Calculated properties

compound; space group; case; method; remark; result
gallium(III) nitride; -; Sc–N defect pair (Sc_Ga–N_i), charge +1, Cs symmetry, local vibrational mode: the highest of 2, mainly a stretch of N-N; r2SCAN meta-GGA; -; "harmonic wavenumber ν̃ 1540 cm^-1; harmonic wavenumber after ¹⁴N → ¹⁵N isotopic substitution at the defect N atom 1513 cm^-1; harmonic frequency with ¹⁵N substituted for ¹⁴N at an N site 1.26 Å from the defect N atom 1516 cm^-1"
α-cristobalite SiO2(101) surface with 4.9 single silanol groups per nm²; -; "band of the antisymmetric C-H stretch of CH3 bonded to N (the higher in wavenumber of 2 such; 6 modes per cell) at the reacting site after the step B-O-H* + Hf(NMe2)4 → B-O-Hf(NMe2)3* + HNMe2 (earlier: BCl3 binds at O-H and loses Cl as HCl, then H2O replaces the grafted group's Cl with OH, releasing HCl (twice)), 1.6 nm² cell"; r2SCAN+rVV10; "not checked against measurements; the product may have lower forms"; infrared band strength per cell for out-of-plane polarisation 34 km/mol
pristine palladium (111) substrate; -; O atom (bonded to H and C, and to Pd of the surface) of intact adsorbed iPrOH, coverage 0.95 per nm²; PBEsol ΔSCF on r2SCAN+rVV10 geometries; not checked against measurements; core-level O 1s binding-energy shift (relative to O bonded to H and C in gaseous iPrOH, after adding the adsorbate-free surface's work function) -0.86 eV
the reaction Ru(C2H5)Cp(CO)2* → Ru(CH3CH)Cp(CO)2* + H* on Ru(0001) precovered with 3.1 C2H5 per nm²; -; 1.59 nm² cell; rev-vdW-DF2; "this method missed its lab check on clean surfaces' barriers; the barrier may be too high, as the path starts above the reactants' lowest state; any barrier to entering the layer is left out"; ETS relative to the gas-phase reactant -1.98 eV
Cu; Fm-3m; randomly placed Zn atoms on Cu sites, 12.0 per 100 lattice sites; DFT (PBEsol); -; "minimum Zn–Zn nearest-neighbor distance 2.56 angstrom; minimum interatomic distance r_min for Zn-Cu pairs 2.50 angstrom; minimum Cu–Cu nearest-neighbor distance 2.50 angstrom"
rutile titania; No. 136; Mg–Mg defect pair (MgTi–MgTi), charge -1, spin 1/2, about C1 symmetry, nucleus: O with 1 O at 1.32 Å, 1 Mg at 2.07 Å and 1 Ti at 2.16 Å, with the most spin; DD-PBE0 on HSE06 geometries; this charge is never the stable one; "a_iso(¹⁷O) -33.3 MHz; anisotropic part b of the ¹⁷O hyperfine interaction (A∥ = a_iso + 2b) -80.1 MHz; integrated spin magnetization in the atom's Voronoi volume 0.460 electrons"
GeS2 with an amorphous structure; -; one triplet O2 molecule, at one cell's lowest site, centred 3.74 Å from the nearest atom of the undisturbed glass, closest contact O to S 3.37 Å; PBE0-D3(BJ) on r2SCAN+rVV10 geometries; "not checked against measurements; a learned potential made the glass; the search can miss sites where the gas takes an electron or reacts"; solution energy (relative to the free gas, negative if bound) -0.21 eV
amorphous mixed oxide of indium, gallium and zinc in the atomic proportions 3:2:1; -; "O atom (bonded to 4 In; 3.67 Å from the defect) at interstitial H (charge -1; as a hydroxyl; nearest metals Ga at 2.3 Å, Zn at 2.6 Å, In at 2.7 Å, Ga at 2.7 Å and Ga at 3.0 Å)"; r2SCAN meta-GGA; "not checked against measurements; a learned potential made the glass; it may ionize in a larger cell; metals trap two of the electrons, and in HSE06 such forms are almost never as stable as charge +1; without the cell's charged background, about 0.2 eV higher per unit of positive charge; with the core hole its sign may differ"; "initial-state oxygen 1s core-electron binding energy minus its mean value in the film without defects -0.69 eV; O 1s binding energy shift without final-state effects, relative to the same atom in the absence of the defect -0.09 eV"